First-principles data

## LaNiBN (space group P4/nmm), geometry optimized at the r²SCAN level
HSE06 + Boltzmann transport with a constant mean free path results
remark: the same calculation in r2SCAN missed its lab check
apparent carrier density from the size of the mean Hall coefficient at 295 K: 4.09 ×10²² cm⁻³
Hall mobility at 295 K per nm of mean free path: 1.13 cm²/(V s)

## Ca2InN (space group Cmcm), r2SCAN-relaxed structure, a < c < b
HSE06 + Boltzmann transport with a constant mean free path results
remark: the same calculation in r2SCAN missed its lab check; so anisotropic that a polycrystal's value can lie far from the mean; numerically unsure, as it hardly conducts in one direction
apparent carrier density from the size of the mean Hall coefficient at 295 K: 0.354 ×10²² cm⁻³

## Nb3Te4 (space group P63/m), geometry optimized at the r²SCAN level
PBEsol + Boltzmann transport with a constant mean free path results
remark: the same calculation in r2SCAN missed its lab check; without dispersion, so weakly bound layers or chains may lie too far apart; so anisotropic that a polycrystal's value can lie far from the mean
apparent carrier density from the size of the mean Hall coefficient at 295 K: 0.170 ×10²² cm⁻³

## K3Au5Tl (space group Imma), r2SCAN-relaxed structure, a < c < b
HSE06 + Boltzmann transport with a constant mean free path results
remark: the same calculation in r2SCAN missed its lab check
apparent carrier density from the size of the mean Hall coefficient at 295 K: 0.421 ×10²² cm⁻³
Hall mobility at 295 K per nm of mean free path: 3.61 cm²/(V s)

## YCu2Sn2 (space group P4/nmm), geometry optimized at the r²SCAN level
r2SCAN + Boltzmann transport with a constant mean free path results
remark: this method missed its lab check; the bands' parts of the mean Hall coefficient nearly cancel, so unequal scattering could change even its sign
apparent carrier density from the size of the mean Hall coefficient at 295 K: 3.16 ×10²² cm⁻³
Hall mobility at 295 K per nm of mean free path: 1.22 cm²/(V s)

## SrAg2 (space group Imma), crystal structure from r²SCAN, cell edges a, b, c in order of increasing length
r2SCAN+SOC + Boltzmann transport with a constant mean free path results
remark: the same calculation in r2SCAN missed its lab check
apparent carrier density from the size of the mean Hall coefficient at 295 K: 1.81 ×10²² cm⁻³
Hall mobility at 295 K per nm of mean free path: 1.84 cm²/(V s)

## ψ-Au3In2, geometry optimized at the r²SCAN level
HSE06 + Boltzmann transport with a constant mean free path results
remark: the same calculation in r2SCAN missed its lab check; the lattice has imaginary phonons at 295 K in one or more functionals
apparent carrier density from the size of the mean Hall coefficient at 295 K: 6.81 ×10²² cm⁻³
Hall mobility at 295 K per nm of mean free path: 0.690 cm²/(V s)

## Ti2Ga3 (space group P4/m), geometry optimized at the r²SCAN level
HSE06 + Boltzmann transport with a constant mean free path results
remark: the same calculation in r2SCAN missed its lab check; the mean Hall coefficient's sign depends on the scattering that is assumed
apparent carrier density from the size of the mean Hall coefficient at 295 K: 4.86 ×10²² cm⁻³
Hall mobility at 295 K per nm of mean free path: 0.825 cm²/(V s)

## Ta2AlC MAX phase, geometry optimized at the r²SCAN level
HSE06 + Boltzmann transport with a constant mean free path results
remark: the same calculation in r2SCAN missed its lab check; so anisotropic that a polycrystal's value can lie far from the mean
apparent carrier density from the size of the mean Hall coefficient at 295 K: 1.88 ×10²² cm⁻³
Hall mobility at 295 K per nm of mean free path: 2.40 cm²/(V s)

## YRhSn (space group P-62m), geometry optimized at the r²SCAN level
r2SCAN+SOC + Boltzmann transport with a constant mean free path results
remark: the same calculation in r2SCAN missed its lab check; so anisotropic that a polycrystal's value can lie far from the mean
apparent carrier density from the size of the mean Hall coefficient at 295 K: 1.69 ×10²² cm⁻³
Hall mobility at 295 K per nm of mean free path: 1.77 cm²/(V s)

## La3Pt2 (space group R-3), geometry optimized at the r²SCAN level
HSE06 + Boltzmann transport with a constant mean free path results
remark: the same calculation in r2SCAN missed its lab check; the mean Hall coefficient's sign depends on the scattering that is assumed
apparent carrier density from the size of the mean Hall coefficient at 295 K: 1.90 ×10²² cm⁻³
Hall mobility at 295 K per nm of mean free path: 1.14 cm²/(V s)

## rhombohedral B13C2, geometry optimized at the r²SCAN level
HSE06 + Boltzmann transport with a constant mean free path results
remark: the same calculation in r2SCAN missed its lab check
apparent carrier density from the size of the mean Hall coefficient at 295 K: 4.92 ×10²² cm⁻³
Hall mobility at 295 K per nm of mean free path: 0.674 cm²/(V s)

## K2Cu5Te5 (space group Cmcm), crystal structure from r²SCAN, cell edges a, b, c in order of increasing length
HSE06 + Boltzmann transport with a constant mean free path results
remark: the same calculation in r2SCAN missed its lab check; without dispersion, so weakly bound layers or chains may lie too far apart; may not be converged; so anisotropic that a polycrystal's value can lie far from the mean; numerically unsure, as it hardly conducts in one direction
apparent carrier density from the size of the mean Hall coefficient at 295 K: 0.308 ×10²² cm⁻³

## hafnium tritelluride (space group P21/m), crystal structure from r2SCAN, cell edges b, a, c in order of increasing length
LAK + Boltzmann transport with a constant mean free path results
remark: the same calculation in r2SCAN missed its lab check; without dispersion, so weakly bound layers or chains may lie too far apart; so anisotropic that a polycrystal's value can lie far from the mean; numerically unsure, as it hardly conducts in one direction
apparent carrier density from the size of the mean Hall coefficient at 295 K: 0.341 ×10²² cm⁻³

## ZrCuGeAs (space group P4/nmm), r2SCAN structure
PBEsol + Boltzmann transport with a constant mean free path results
remark: the same calculation in r2SCAN missed its lab check; so anisotropic that a polycrystal's value can lie far from the mean
apparent carrier density from the size of the mean Hall coefficient at 295 K: 0.482 ×10²² cm⁻³
Hall mobility at 295 K per nm of mean free path: 3.63 cm²/(V s)

## BaRhGe3 (space group I4mm), geometry optimized at the r²SCAN level
PBEsol + Boltzmann transport with a constant mean free path results
remark: the same calculation in r2SCAN missed its lab check
apparent carrier density from the size of the mean Hall coefficient at 295 K: 18.1 ×10²² cm⁻³
Hall mobility at 295 K per nm of mean free path: 0.172 cm²/(V s)

## Hf2Ag (space group I4/mmm), r2SCAN structure
LAK + Boltzmann transport with a constant mean free path results
remark: the same calculation in r2SCAN missed its lab check
apparent carrier density from the size of the mean Hall coefficient at 295 K: 1.27 ×10²² cm⁻³
Hall mobility at 295 K per nm of mean free path: 2.26 cm²/(V s)

## KAu5 (space group P6/mmm), geometry optimized at the r²SCAN level
HSE06 + Boltzmann transport with a constant mean free path results
remark: the same calculation in r2SCAN missed its lab check
apparent carrier density from the size of the mean Hall coefficient at 295 K: 2.10 ×10²² cm⁻³
Hall mobility at 295 K per nm of mean free path: 1.71 cm²/(V s)

## Pd5Ga3 (space group Pbam), r2SCAN-optimized geometry with lattice parameters c < a < b
HSE06 + Boltzmann transport with a constant mean free path results
remark: the same calculation in r2SCAN missed its lab check
apparent carrier density from the size of the mean Hall coefficient at 295 K: 1.86 ×10²² cm⁻³
Hall mobility at 295 K per nm of mean free path: 1.87 cm²/(V s)

## Li13Sn5 (space group P-3m1), geometry optimized at the r²SCAN level
PBEsol + Boltzmann transport with a constant mean free path results
remark: the same calculation in r2SCAN missed its lab check; so anisotropic that a polycrystal's value can lie far from the mean
apparent carrier density from the size of the mean Hall coefficient at 295 K: 1.54 ×10²² cm⁻³
Hall mobility at 295 K per nm of mean free path: 1.59 cm²/(V s)

## Ni3Ti-type TiPt3, geometry optimized at the r²SCAN level
HSE06 + Boltzmann transport with a constant mean free path results
remark: the same calculation in r2SCAN missed its lab check
apparent carrier density from the size of the mean Hall coefficient at 295 K: 0.301 ×10²² cm⁻³
Hall mobility at 295 K per nm of mean free path: 1.80 cm²/(V s)

## lutetium tetraboride (space group P4/mbm), geometry optimized at the r²SCAN level
r2SCAN + Boltzmann transport with a constant mean free path results
remark: this method missed its lab check; the bands' parts of the mean Hall coefficient nearly cancel, so unequal scattering could change even its sign; so anisotropic that a polycrystal's value can lie far from the mean
apparent carrier density from the size of the mean Hall coefficient at 295 K: 1.29 ×10²² cm⁻³
Hall mobility at 295 K per nm of mean free path: 1.68 cm²/(V s)

## BaSb3 (space group C2/m), r2SCAN structure, axes c < b < a
HSE06 + Boltzmann transport with a constant mean free path results
remark: the same calculation in r2SCAN missed its lab check; without dispersion, so weakly bound layers or chains may lie too far apart; its Fermi surface is small, so slight doping could change this greatly; the mean Hall coefficient's sign depends on the scattering that is assumed; so anisotropic that a polycrystal's value can lie far from the mean
apparent carrier density from the size of the mean Hall coefficient at 295 K: 0.193 ×10²² cm⁻³
Hall mobility at 295 K per nm of mean free path: 1.76 cm²/(V s)

## Ta3Sb (space group Pm-3n), geometry optimized at the r²SCAN level
r2SCAN+SOC + Boltzmann transport with a constant mean free path results
remark: the same calculation in r2SCAN missed its lab check
apparent carrier density from the size of the mean Hall coefficient at 295 K: 0.732 ×10²² cm⁻³
Hall mobility at 295 K per nm of mean free path: 1.76 cm²/(V s)